compound  space group  theory  computed band gap [eV]
AuCuSb  F-43m  rSCAN  0.00
RuPd<sub>5</sub>GeSi<sub>2</sub>  Amm2  HSE06 hybrid DFT  0.00
NaBe<sub>4</sub>As<sub>3</sub>  P4/mmm  r²SCAN0  1.67
BeMg3S2Te2  R3m  HSE06 hybrid DFT  2.37